amorphous W63Mo37 by r²SCAN (remark: a learned potential made the glass; some cells are partly ordered; this method failed its lab check) → κ_tot(300 K) 6.64 W/m-K, electronic thermal conductivity at room temperature 6.04 W/m-K, phonon thermal conductivity at room temperature 0.60 W/m-K
a-Ir18Ni55P18Ta9 by r²SCAN (remark: a learned potential made the glass; this method failed its lab check) → κ_tot(300 K) 5.00 W/m-K, electronic thermal conductivity at room temperature 4.45 W/m-K, phonon thermal conductivity at room temperature 0.55 W/m-K